Computed values

MnCo2B2 (P-3m1) was studied in r²SCAN, where its E_f equals -0.03 eV/atom.
monoclinic SmPtGeBr7 (No. 12) was studied in r²SCAN+rVV10, where its theoretical density equals 5.39 g cm⁻³ and its energy relative to the most stable decomposition products equals 38 meV atom⁻¹.
V2CrAl (F-43m) was studied in r²SCAN, where its incompressibility equals 118 GPa.
Within r²SCAN+rVV10, rhombohedral Ge3TaSb23Se43 (No. 146) is found to have an energy per unit area required to peel a layer from the bulk of 7.3 meV Å⁻², a single-layer E_vac − E_VBM (E_vac − EF for a metal) of 5.61 eV, a 2D magnetization M2D of a freestanding layer of 0 μB per nm², a calculated Eg(monolayer) − Eg(bulk) of 0.09 eV and a work function difference ΔΦ between the two faces of a free-standing layer of 0.08 eV.
orthorhombic La3Mn2N5 (No. 71) was studied in r²SCAN, where its E_f equals -1.19 eV/atom.
hexagonal Hf4Zr3N (No. 182) was studied in PBEsol, where its E_f equals -0.51 eV/atom.
Within r²SCAN, Sr2Nb2O5 (P4/mmm) is found to have a max. atomic moment of 0.26 μB, a volume magnetization μ0M of 0.07 T, a magnitude of the spin polarization at the Fermi level of 42 % and an E(lowest non-FM order) − E(FM) of 35 meV per magnetic atom.
monoclinic GeIr2O7 (No. 10) was studied in r²SCAN+rVV10, where its theoretical density equals 9.30 g cm⁻³, its energy relative to the most stable decomposition products equals 156 meV atom⁻¹, its cohesive energy Ec equals 4.93 eV/atom and its total density of states (TDOS) at EF equals 0.07 per eV per atom.